Simulation summary

1. KAg₃ZrSe₄ (P-43m, No. 215): LAK electron band mass 0.32 mₑ
2. Ga₄BAs₅ (I-4m2, No. 119), uniaxially strained by -1% along [100]: hybrid DFT (HSE06) atomic volume 20.8 Å3/atom
3. Na₂YAsO₄ (P2/m, No. 10): vdW-DF2 bulk elastic modulus 83 GPa
4. Y2Ti2GeSi (P4mm): SCAN density of states N(E) averaged over approximately EF ± 0.2 eV 0.958 states/eV per atom